At the PBEsol level, CdGa (P6̄m2) (remark: doubtful) shows an average Fermi velocity of 11.57 10⁵ m/s.

According to SOGGA, La₂Au (P3̄m1) (same cell size and shape as La₂Ir) (remark: doubtful) has an average Fermi velocity of 2.166 10⁵ m/s, a Drude ħω_p (ab-plane component) of 3.212 eV and a ρ0λ averaged over transport directions of 14.97 10⁻¹⁶ Ω m².